Ba₂Ru₇O₁₈ in No. 2 / r2SCAN / magnetization M: 0.00 μB/atom
Zr6GaC4 in Cmcm / r2SCAN (remark: the magnetic order is undecided) / magnetization M: 0.03 μB/atom